DFT results

According to harmonic transition-state theory on RPBE//rev-vdW-DF2, the reaction CH3CH2I* → CH3CHI* + H* on Ru(0001) precovered with 2.0 CH2CHCHCH2 per nm² (1.02 nm² cell) (remark: only an estimate, as no saddle converged; further bonds break past the saddle) has a base-10 logarithm of the forward reaction rate constant in s⁻¹ at 200 °C of -1.9, a base-10 logarithm of the forward reaction rate constant in s⁻¹ at 300 °C of 0.7 and a base-10 logarithm of the forward reaction rate constant in s⁻¹ at 400 °C of 2.5.

At the harmonic transition-state theory on rev-vdW-DF2 level, the reaction Si3H8* → SiH3SiHSiH3* + H* on Ru/Si-terminated CsCl-type RuSi(110) precovered with 2.1 tmm per nm² (0.97 nm² cell, tmm: trimethylenemethane) (remark: this method missed its lab check on clean surfaces' barriers; an adsorbate has partly split; it may split as it lands; the barrier may be far too high, as the path may not begin at the reactant's lowest pose) shows a base-10 logarithm of the forward reaction rate constant in s⁻¹ at 200 °C of 1.8, a base-10 logarithm of the forward reaction rate constant in s⁻¹ at 300 °C of 4.1 and a base-10 logarithm of the forward reaction rate constant in s⁻¹ at 400 °C of 5.7.

At the harmonic transition-state theory on r²SCAN+rVV10//rev-vdW-DF2 level, H* + SiF* → Si* + HF* on Rh(100) (remark: the same calculation in rev-vdW-DF2 missed its lab check on barriers) shows a log10(kf/s⁻¹) at 200 °C, per site at unit coverages of -11.8, a log10(kf/s⁻¹) at 300 °C, per site at unit coverages of -7.4, a log10(kf/s⁻¹) at 400 °C, per site at unit coverages of -4.4 and a log10 of the site-normalized backward rate constant in s⁻¹ at unit coverages, 300 °C of 9.4.

At the harmonic transition-state theory on r²SCAN+rVV10//rev-vdW-DF2 level, the Langmuir–Hinshelwood step Si2H6* + F* → SiH3SiH2* + HF* on the (321) surface of Mo precovered with 10.8 F per nm² (slab cell with a surface area of 1.11 nm²) (remark: the same calculation in rev-vdW-DF2 missed its lab check on clean surfaces' barriers; an adsorbate has partly split; an adsorbed state may be short-lived; it may split as it lands; the barrier may be far too high, as the path may not begin at the reactant's lowest pose) shows a log10(kf/s⁻¹) at 200 °C, per site at unit coverages of -12.1, a log10(kf/s⁻¹) at 300 °C, per site at unit coverages of -7.2 and a log10(kf/s⁻¹) at 400 °C, per site at unit coverages of -3.8.

According to harmonic transition-state theory on rev-vdW-DF2, SiFN(CH3)2* → SiN(CH3)2* + F* on Si-terminated HfSi(210) (b < c < a) (remark: this method missed its lab check on barriers) has a base-10 logarithm of the forward reaction rate constant in s⁻¹ at 200 °C of 7.4, a base-10 logarithm of the forward reaction rate constant in s⁻¹ at 300 °C of 8.4, a base-10 logarithm of the forward reaction rate constant in s⁻¹ at 400 °C of 9.1 and a log10 of the site-normalized backward rate constant in s⁻¹ at unit coverages, 300 °C of 6.9.

According to harmonic transition-state theory on RPBE//rev-vdW-DF2, the reaction SiH3CH3* → CH3* + SiH3* on Si-terminated tetragonal MoSi2(112) precovered with 5.6 I per nm² (1.24 nm² cell) (remark: the surface itself rearranges; the barrier may be far too high, as the path may not begin at the reactant's lowest pose; the layer rearranges into a higher form than its reference, and a lower one may exist; the search may have missed a lower arrangement of the layer; the reactant is unbound in this method, so this means little) has a base-10 logarithm of the forward reaction rate constant in s⁻¹ at 200 °C of -22.4, a base-10 logarithm of the forward reaction rate constant in s⁻¹ at 300 °C of -16.6 and a base-10 logarithm of the forward reaction rate constant in s⁻¹ at 400 °C of -12.4.

At the harmonic transition-state theory on RPBE//rev-vdW-DF2 level, Rh(PF3)* → Rh* + PF3* (RhAl(110), Al/Rh-terminated, precovered with 4.0 Al(CH3) nm⁻²) (slab cell with a surface area of 1.01 nm²) shows a base-10 logarithm of the forward reaction rate constant in s⁻¹ at 200 °C of 1.8, a base-10 logarithm of the forward reaction rate constant in s⁻¹ at 300 °C of 3.8, a base-10 logarithm of the forward reaction rate constant in s⁻¹ at 400 °C of 5.2 and a log10 of the site-normalized backward rate constant in s⁻¹ at unit coverages, 300 °C of 2.3.

At the harmonic transition-state theory on r²SCAN+rVV10//rev-vdW-DF2 level, formation of cyclo[C(O)CCHCH2CHCCH2CH2]* and H* from cyclo[C(O)CCH2CH2CHCCH2CH2]* on the Pt(111) facet (remark: the same calculation in rev-vdW-DF2 missed its lab check on barriers) shows a base-10 logarithm of the forward reaction rate constant in s⁻¹ at 200 °C of 9.7, a base-10 logarithm of the forward reaction rate constant in s⁻¹ at 300 °C of 10.3, a base-10 logarithm of the forward reaction rate constant in s⁻¹ at 400 °C of 10.7 and a log10 of the site-normalized backward rate constant in s⁻¹ at unit coverages, 300 °C of 3.6.